Simulation summary

Task: estimate the DFT-r2SCAN result for BaSrPb₄Te₆ (#12) (-3.6% [010] uniaxial strain).
Answer: largest Pb–ligand distance in the first coordination shell 3.352 angstrom and average transverse strain 1.183 %